DFT results

pristine NiAl (110) facet, surface Ni atom (bonded to 6 Al and 4 Ni, and to Si of the adsorbate; 0.1 Å below the adsorbate-free surface's top heavy atom) beside reacted SiMeCl3 (split into CH3Cl2Si (on Ni) and Cl (on Al and Ni)), coverage = 1.08/nm2 | r2SCAN+rVV10 (remark: other products may be lower) | smallest bond length d(Ni–Al) 2.43 angstrom | longest Ni–Al bond length 2.51 angstrom | minimum Ni–Ni bond length 2.80 angstrom | length of the longest nickel–nickel bond 2.95 angstrom | nickel–silicon bond distance to the adsorbate 2.18 angstrom